First-principles data

| compound | space group | theory | remark | formation energy referenced to the R-3m phases of Ni3Cu and Ni3Ag [meV per atom] |
|---|---|---|---|---|
| AgCu2Ni9 | No. 12 | HSE | doubtful | 1.899 |